Formula, Space group, Case, Theory, Result
rhombohedral Ba₂MgB₂S₆, R3̄m, -, HSE06, net magnetization 0.00 Bohr magnetons per atom
rhombohedral InSBr, R3m, -, "r²SCAN, averaged at 300 K", average hole effective mass 1.19 m0
rhombohedral CsSbTe₂, R3̄m, -, PBE, calculated bandgap energy 0.68 eV
hexagonal CsZnSb, P6₃/mmc, -, optB86b-vdW, net magnetization 0.00 Bohr magnetons per atom
orthorhombic Cs₂TlVO₄, Imm2, -, r²SCAN, net magnetization 0.00 Bohr magnetons per atom
cubic Ni₆Ga₂C, Fm3̄m, -, r²SCAN, average volume per atom 10.6 A^3/atom
rhombohedral LiPaO₃, R3c, -, HSE06, calculated smallest direct gap 5.27 eV
Au2Al6Si, P-62m, "wavelength: 633, thickness: 10", PBEsol, "lowest principal plasma energy 5.87 eV; spectral reflectance at 633 nm 79 %; Q_LSP (−ε′/ε″) at 633 nm 0.94; L* value 90; a* (+ red, − green) 3; CIELAB b* -2"
tetragonal LaRuGeO, P4/nmm, -, r²SCAN, ρ 7.32 g/cm3; E_hull (compound itself excluded from the hull) 43 meV/atom; E_coh 6.08 eV per atom; density of states at the Fermi energy 0.40 per eV per atom
YBiTe8, P4mm, -, rev-vdW-DF2, net magnetization 0.00 Bohr magnetons per atom
CsCl-type ScIr, -, -, PBEsol, "ρph(300 K) along the highest-conductivity axis, with SOC 4.74 uOhm cm; maximum-to-minimum directional resistivity ratio including the spin-orbit interaction 1; phonon-limited resistivity at 77 K from the Ziman formula, including spin-orbit coupling 0.78 uOhm cm; phonon-limited temperature coefficient of resistivity α (300 K, SOC included) 0.37 % per K; Drude electron collision time at 300 K with spin-orbit effects included 116.1 fs; unscreened plasma energy ħω_p (PBEsol, spin-orbit interaction included) 2.98 eV"
orthorhombic NaAgO, Cmme, -, HSE06, calculated bandgap energy 2.05 eV
monoclinic V₃Te₄, C2/m, ISPIN = 1, r²SCAN+rVV10, ρ 7.38 g/cm3; E_coh 3.87 eV per atom; density of states at the Fermi energy 0.783 per eV per atom
BaSi2B2O8, P-3c1, temperature: 300, Boltzmann equation in r²SCAN, "BTE-calculated mean phonon thermal conductivity κph at 300 K using the r²SCAN functional 4.76 W/m-K; lattice thermal conductivity along the least conductive direction at 300 K (BTE, r2SCAN) 1.28 W/m-K; ratio of κL in the most conductive direction to that in the least conductive at 300 K (Boltzmann transport, r²SCAN) 5.09; average phonon broadening relative to mode frequency at 300 K from the BTE with the r2SCAN functional 2.3 %; off-diagonal share of the lattice thermal conductivity at 300 K from r2SCAN Boltzmann transport 10 %"
orthorhombic IrICl₂, Cmcm, -, r²SCAN+rVV10, formation energy per atom -0.47 eV per atom
cubic LuNb₃H₈, Pm3̄m, -, PBE, average volume per atom 8.4 A^3/atom
tetragonal LuOCl, P4/nmm, -, "r²SCAN, of the electrons alone, at long wavelengths", refraction index 1.945; birefringence magnitude 0.133
orthorhombic Ca₂Pt₂Ge, Immm, -, PBE, net magnetization 0.00 Bohr magnetons per atom
monoclinic W₂O₂BrCl₃, Cm, -, r²SCAN+rVV10, ρ 6.23 g/cm3; E_hull (compound itself excluded from the hull) 2 meV/atom; E_coh 4.93 eV per atom; density of states at the Fermi energy 0.26 per eV per atom
tetragonal YCo₂Ge₂, I4/mmm, -, r²SCAN, ρ 7.40 g/cm3; E_hull (compound itself excluded from the hull) -67 meV/atom; E_coh 4.82 eV per atom; density of states at the Fermi energy 0.48 per eV per atom
hexagonal Ba₂PtZnP₂, P6̄m2, -, r²SCAN, formation energy per atom -1.03 eV per atom
RbBF4, I41/amd, -, r²SCAN+rVV10, net magnetization 0.00 Bohr magnetons per atom
cubic Ba₂YPaO₆, Fm3̄m, -, HSE06, calculated bandgap energy 5.55 eV
cubic Ba₂CaWO₆, -, -, r²SCAN, formation energy per atom -3.07 eV per atom
orthorhombic Ge₂ON₂, Cmc2₁, -, HSE06, calculated bandgap energy 4.43 eV
tetragonal NaNdO₂, I4₁/amd, -, r²SCAN, ρ 5.37 g/cm3; E_hull (compound itself excluded from the hull) -97 meV/atom
KBaBi2O6, Fm-3m, -, "r²SCAN, for the best-conducting or the mean polarisation", threshold energy for interband transitions to give ε″ = 1 (most conductive or averaged polarisation) 2.05 eV; lowest plasmon energy for the most conductive or the average polarisation 1.68 eV
trigonal ScCl₂, P3̄m1, -, PBEsol, calculated bandgap energy 0.00 eV
trigonal Y₃Mg₃Pt₄Au₂, P3̄m1, -, r²SCAN, formation energy per atom -0.97 eV per atom
elpasolite Cs₂NaLaCl₆, -, -, r²SCAN+rVV10, net magnetization 0.00 Bohr magnetons per atom
rhombohedral AgBiSe2, R-3m, -, derived from perturbation theory for the dielectric response (r²SCAN), refractive index for light polarised along the slowest principal axis 4.52; ⟨Z*⟩(Bi) 5.56 e
cubic Ag₂MoO₄, -, -, "r²SCAN, averaged at 300 K", average hole effective mass 3.80 m0